Sr3Ag2PdZn3Ga3 (Cm) by r2SCAN -> avg. distance from Pd to its 6 NNs 2.636 angstrom, avg. distance from Ag to its 6 NNs 2.693 angstrom